Ga2Pt2Ca [P4/nmm], point defect Pt_{Ca} (q = 0), relative to the pure elements, supercell of 30 atoms by r2SCAN → E_form 3.03 eV
SnCu2Br6, point defect Cu_{Sn} (q = 0) in a sheet, relative to the pure elements, supercell of 36 atoms by LDA (remark: doubtful: it includes the strain energy of another functional's geometry) → E_form 2.34 eV
Zn8Pd4Y [C2/m], point defect Vac_{Zn} (q = 0) (site 2 of 4), relative to the pure elements, supercell of 26 atoms by r2SCAN+rVV10 → E_form 1.05 eV
SrH4O2I2 [C2/m], neutral H vacancy, 27-atom cell, from the pure elements by r2SCAN → E_form 2.73 eV
MgLa3Al2 [P-3m1], neutral Al vacancy (site 3 of 3), 48-atom cell, from the pure elements by r2SCAN → E_form 1.60 eV
AgY5Mg4 [P4/mmm], point defect Vac_{Mg} (q = 0) (8-fold site), relative to the pure elements, supercell of 40 atoms by HSE06 (remark: doubtful: it includes the strain energy of another functional's geometry) → E_form 1.79 eV
Sr2CaPbS4 [P2/m], neutral S vacancy (next to 1 Ca, 2 Pb and 3 Sr), 32-atom cell, from the pure elements by HSE06 → E_form 3.81 eV
Ti2HfN3 [P-1], point defect H_{i} (q = 0), relative to the pure elements, supercell of 24 atoms by PBEsol → E_form 1.90 eV
AgPd2W [P4/mmm], point defect Vac_{Ag} (q = 0), relative to the pure elements, supercell of 32 atoms by PBEsol → E_form 1.37 eV
Al3Pt2Y [P-3m1], point defect Vac_{Pt} (q = 0), relative to the pure elements, supercell of 54 atoms by PET-OMat-S (machine-learned potential) → E_form 2.32 eV
Mg15Mn [P-6m2], neutral Mg vacancy (site 5 of 5), 48-atom cell, Mg-rich by BLYP (remark: doubtful: it includes the strain energy of another functional's geometry) → E_form 0.49 eV
Ba2CoGe2O7 [P-421m], neutral H interstitial, 24-atom cell, from the pure elements by r2SCAN+rVV10 (remark: doubtful: it includes the strain energy of another functional's geometry) → E_form 1.61 eV
AgRbCsSb [P2_1/m], point defect Vac_{Cs} (q = 0), relative to the pure elements, supercell of 32 atoms by MACE-MPA-0 (machine-learned potential) → E_form 0.80 eV
Ta2NbW5 [Pmm2], neutral W-on-Nb antisite, 32-atom cell, from the pure elements by HSE06 (remark: doubtful: it includes the strain energy of another functional's geometry) → E_form 0.13 eV
H2ZnSO5 [C2/c], point defect Vac_{S} (q = 0), relative to the pure elements, supercell of 36 atoms by r2SCAN+rVV10 → E_form 13.98 eV
Al6Pd4Ca [P-6m2], point defect Vac_{Al} (q = 0) (11-fold site), relative to the pure elements, supercell of 33 atoms by HSE06 (remark: doubtful: it includes the strain energy of another functional's geometry) → E_form 2.08 eV